formula & space group & functional & result \\
\hline
thallium barium protactinium sulfide (Tl$_3$Ba$_2$PaS$_6$) & C2/m & r2SCAN+rVV10 & protactinium 5f occupation number per atom 1.6; occupied Pa 5f band centre relative to the VBM -1.06 eV; sulfur 3p occupation number per atom 4.8; occupied S 3p band centre relative to the VBM -1.63 eV \\
Ni2RhGe & Fmmm & r²SCAN & net magnetization 0.26 Bohr magnetons per atom \\
C$_4$H$_4$N$_8$ & P2$_1$/c & r2SCAN+rVV10 & effective electron mass in the b direction 4.2 m_0; effective mass m$_n$* for electrons 12° away from the a axis 4.9 m_0; electron m* at 12° relative to the a–b plane normal 16 m_0 \\
La$_2$RuCu$_3$ intermetallic & Cm & r²SCAN & volume per atom 19.9 A^3/atom \\
NaTiI4 & P2/m & r2SCAN+U+rVV10 & net magnetization 0.17 Bohr magnetons per atom \\
RhAu$_2$Zn$_4$ intermetallic & I4/mmm & r²SCAN & average Bader volume per Rh atom 18.7 Å^3; average Bader volume per Au atom 20.3 Å^3; average Bader volume per Zn atom 13.2 Å^3 \\
ZnBaOSe & P6$_3$mc & HSE06 & calculated bandgap 3.07 eV \\
Ru2AgZn9 & P4/mmm & r²SCAN & modulus of rigidity (G) 48.8 GPa; elastic modulus (E) 130 GPa; Poisson's ratio 0.34; density 8.96 g/cm³; bulk modulus B 132 GPa; A^U 2.0 \\
Nb$_6$InGa intermetallic & R-3 & r²SCAN & plasma energy ħω_p 3.69 eV; r.m.s. Fermi speed 2.73 ×10⁵ m/s; resistivity–mean free path product (ρλ) 10.8 ×10⁻¹⁶ Ω m²; lowest free-carrier plasma energy 3.65 eV; maximum plasma frequency 3.71 eV; ρλ along the most favorable axis 10.7 ×10⁻¹⁶ Ω m² \\
YAl$_2$CmO$_6$ & Imm2 & r²SCAN & magnitude of the Cm spin magnetic moment with spin-orbit coupling 6.20 μ_B; net spin moment with SOC 6.83 μB per formula unit \\
Ba2AuSb & Fm-3m & r2SCAN+SOC & energy separation of the spin-split valence bands 0.00 meV; valence-band spin-splitting coefficient α 0.00 eV Å; spin splitting Δ$_{CB}$ 0.00 meV; spin-splitting coefficient α for conduction electrons 0.00 eV Å \\
NbVCAs & P-3m1 & r²SCAN & volume per atom 13.1 A^3/atom \\
Sr3Zn3Si2 & Cmcm & r²SCAN & average Bader charge of Sr 1.35 e; average Bader charge of Zn -0.53 e; average Bader charge of Si -1.24 e \\
AgSeF5 & Pnma & r2SCAN+rVV10 & formation energy from the elements -1.65 eV per atom \\
Mn3Co4Si & I4/mmm & r²SCAN & formation energy from the elements -0.30 eV per atom \\
lanthanum iron carbide (LaFeC$_2$) & Cc & r²SCAN & plasma energy ħω_p 0.47 eV; r.m.s. Fermi speed 1.75 ×10⁵ m/s; resistivity–mean free path product (ρλ) 419 ×10⁻¹⁶ Ω m²; lowest free-carrier plasma energy 0.41 eV; maximum plasma frequency 0.50 eV; ρλ along the most favorable axis 367 ×10⁻¹⁶ Ω m² \\